First-principles data

* amorphous InGaZnO4 of low density (4.75 g/cm³), Ga atom (bonded to 5 O at 1.85 to 2.06 Å), defect-free, quenched sample 7: r²SCAN with semicore states (remark: such values missed their lab check; a learned potential made the glass) NQCC C_Q for Ga-71 8.7 MHz